Calculations on LaHf2NbN4 [#166] with DFT (PBEsol) yield a K_0 of 240 GPa.